Computed values

4H polytype of SiC containing 10^20.25 Al dopant atoms/cm³ after growth at 2200 °C with anion share 1 by VASP (PBEsol with hybrid band edges) → log₁₀(p/cm⁻³) 17.90, acceptor level EA 0.354 eV, base-10 logarithm of the compensating charge per cubic centimeter 17.99, dopant supersaturation -0.0853 eV